Formula; Symmetry; Case; Method; Remark; Result
MoSeTe; -; freestanding sheet, strained +1.5% along both in-plane axes; LDA; -; lowest optical phonon frequency at Γ (imaginary shown as negative) 138.6 cm⁻¹
Zr3Fe4Sb2; P-62m; at 4.5 GPa; PET-OMAD-S (machine-learned potential); -; V/N 15.9 A^3/atom
monoclinic BaBiO3; C2/m; +3% biaxial strain in the (100) plane; PBE; -; "longest center-to-vertex distance in the O coordination polyhedron 2.390 Å; strain along the (100) plane normal -1.834 %"
HfSnGe2O8; I-4m2, tetragonal; -; PBE; -; electron band mass 0.28 m0
YLuScAlO6; R3, rhombohedral; -; MACE-MPA-0 (machine-learned potential); -; V/N 12.2 A^3/atom
GeSi2; P3m1; -; PET-MAD-S 1.6 (machine-learned potential); -; V/N 21.0 A^3/atom
In3Ga2NSb4; R3m; -; PET-OMAD-S (machine-learned potential); -; lowest optical phonon frequency at Γ (imaginary shown as negative) 20.60 cm⁻¹
Zr3CrN4; C2/m; at 10 GPa; PBEsol; -; calculated energy gap 0.00 eV
GeSi2O6; C222, orthorhombic; -; PBE; doubtful: it includes the strain energy of another functional's geometry; formation energy -2.25 eV per atom
η-AuSn4; Ccce; -0.75% biaxial strain in the (001) plane; PBEsol; doubtful; strain energy per atom 1.185 meV atom⁻¹
InGaS2; -; sheet; PBEsol; -; calculated energy gap 2.04 eV
Ba2TiSnO6; Pmm2, orthorhombic; (001) plane strained biaxially by -2%; PBE; -; "lowest optical phonon frequency at Γ (imaginary shown as negative) -130.5 cm⁻¹; average high-frequency dielectric constant 5.079; directionally averaged long-wavelength refractive index 2.254"